r2SCAN+rVV10 predicts that K4CrP2Br2 (P2/m) has a volume per atom of 32.5 A^3/atom.
DFT-r2SCAN gives LaBiCo2O6 (P4mm) a volume per atom of 13.0 A^3/atom.
DFT-HSE06 predicts that LuAgO2 (P63/mmc) has a volume per atom of 15.8 A^3/atom.
DFT-PBE gives Li3C (Fm-3m) (no spin) a volume per atom of 9.2 A^3/atom.